First-principles data

When Ti9C2O4 (space group P-3c1) is calculated with r²SCAN, the mean atomic volume is 11.3 Å³ per atom.

We ran r2SCAN+rVV10 on ordered Mg0.25Zn0.75Te (space group I-42m) and found that its mean atomic volume is 29.4 Å³ per atom.

When Zn23Be8PdTe32 (space group C2) is calculated with HSEsol, the mean atomic volume is 26.2 Å³ per atom.

We ran r2SCAN+rVV10 on InGa2AlO6 (space group Pna21) and found that its mean atomic volume is 10.6 Å³ per atom.